Q: What does vdW-DF-cx give for substitutional copper on the silver site (Cu_Ag) (next to 12 Ag) in Ag₇Ni (Fm3̄m, #225) (site fraction 1/28) (remark: doubtful)?
A: The density of states within about 0.4 eV of the Fermi level is 0.390 states/eV per atom.

Task: estimate the HISS result for the (11-20) surface of Mg2CdZn2Se5 (R3m) (8.2 Å film).
Answer: calculated smallest direct gap 3.318 eV

Q: What does BLYP give for beta-Mn-type Ag₂Pd₃S?
A: The density of states within about 0.4 eV of the Fermi level is 0.339 states/eV per atom.

Task: estimate the r2SCAN+SOC result for the (110) surface of Nb5Te4 (I4/m) (21.8 Å film).
Answer: work function 3.9 eV

Q: What does r2SCAN meta-GGA give for the neutral gold vacancy (V_Au) (5-fold site) in Au₃Ba₂Ga₄In (P4̄m2, #115) (30-atom host supercell, chemical potentials taken from the elemental phases)?
A: The defect formation energy is 1.9 eV.

Q: What does HSE06 hybrid DFT give for Al₂As₅Ga₃InP (R3, #146)?
A: The energy of formation is -0.5 eV/atom.

Q: What does MACE-MPA-0 (machine-learned potential) give for a neutral platinum-on-cobalt antisite (Pt_Co) in Co₃PtSc₂ (R3̄m, #166) (24-atom host supercell, chemical potentials taken from the elemental phases)?
A: The defect formation energy is -1.0 eV.

Q: What does r2SCAN meta-GGA give for a (101) slab of HgTi (≈14 Å thick, Hg → Cd substitution at the outermost Hg sites) (remark: doubtful)?
A: The work function is 4.4 eV.